Q: What does derived from AMSET without the carriers' screening of phonons (r2SCAN's bands fitted to HSE06's, with spin-orbit coupling), and from the phonons' Boltzmann equation (r2SCAN) give for Ag2MgGeS4 (Pc) (temperature: 600, bands: hse06, carriers: electrons, doping: 19)?
A: The peak figure of merit with electrons at 600 K for the lattice scaled from 300 K is 0.5.

Task: estimate the derived from AMSET without the carriers' screening of phonons (r2SCAN's bands fitted to HSE06's, with spin-orbit coupling), and from the phonons' Boltzmann equation (r2SCAN) result for ScAlCO (R-3m) (temperature: 300).
Answer: peak figure of merit with electrons at 600 K for the lattice scaled from 300 K 0.1218

Q: What does derived from AMSET without the carriers' screening of phonons (r2SCAN's bands fitted to HSE06's, with spin-orbit coupling), and from the phonons' Boltzmann equation (r2SCAN+rVV10) give for ZnIn2TeS3 (P2/m)?
A: The peak figure of merit with electrons at 600 K for the lattice scaled from 300 K is 0.147.

Task: estimate the derived from AMSET without the carriers' screening of phonons (r2SCAN's bands fitted to HSE06's, with spin-orbit coupling), and from the phonons' Boltzmann equation (r2SCAN+rVV10) result for SrLa2Se4 (I-42d).
Answer: peak figure of merit with electrons at 600 K for the lattice scaled from 300 K 0.36

Task: estimate the derived from AMSET without the carriers' screening of phonons (r2SCAN's bands fitted to HSE06's, with spin-orbit coupling), and from the phonons' Boltzmann equation (r2SCAN+rVV10) result for tetragonal AIS.
Answer: peak figure of merit with electrons at 600 K for the lattice scaled from 300 K 0.56

Q: What does derived from AMSET without the carriers' screening of phonons (r2SCAN's bands fitted to HSE06's, with spin-orbit coupling), and from the phonons' Boltzmann equation (r2SCAN+rVV10) give for Mg3ZnTe4 (I-42m) (temperature: 300)?
A: The peak figure of merit with electrons at 600 K for the lattice scaled from 300 K is 0.0466.

Q: What does derived from AMSET without the carriers' screening of phonons (r2SCAN's bands fitted to HSE06's, with spin-orbit coupling), and from the phonons' Boltzmann equation (r2SCAN+rVV10) give for ReTeSe (F-43m)?
A: The peak figure of merit with electrons at 600 K for the lattice scaled from 300 K is 0.373.

Task: estimate the derived from AMSET without the carriers' screening of phonons (r2SCAN's bands fitted to HSE06's, with spin-orbit coupling), and from the phonons' Boltzmann equation (r2SCAN+rVV10) result for ZnBe3Te4 (P-43m).
Answer: peak figure of merit with electrons at 600 K for the lattice scaled from 300 K 0.158

Q: What does derived from AMSET without the carriers' screening of phonons (r2SCAN's bands fitted to HSE06's, with spin-orbit coupling), and from the phonons' Boltzmann equation (r2SCAN+rVV10) give for chalcopyrite magnesium silicon arsenide?
A: The peak figure of merit with electrons at 600 K for the lattice scaled from 300 K is 0.073.

Q: What does derived from AMSET without the carriers' screening of phonons (r2SCAN's bands fitted to HSE06's, with spin-orbit coupling), and from the phonons' Boltzmann equation (r2SCAN) give for ordered Ge0.5Si0.5O2 (I-4)?
A: The peak figure of merit with electrons at 600 K for the lattice scaled from 300 K is 0.0199.

Q: What does derived from AMSET without the carriers' screening of phonons (r2SCAN's bands fitted to HSE06's, with spin-orbit coupling), and from the phonons' Boltzmann equation (r2SCAN+rVV10) give for ordered CdTe0.2S0.8 (I-4) (temperature: 600, bands: hse06, carriers: electrons, doping: 19)?
A: The peak figure of merit with electrons at 600 K for the lattice scaled from 300 K is 0.098.

Q: What does derived from AMSET without the carriers' screening of phonons (r2SCAN's bands fitted to HSE06's, with spin-orbit coupling), and from the phonons' Boltzmann equation (r2SCAN) give for KLiZnO2 (C2/m)?
A: The peak figure of merit with electrons at 600 K for the lattice scaled from 300 K is 0.0433.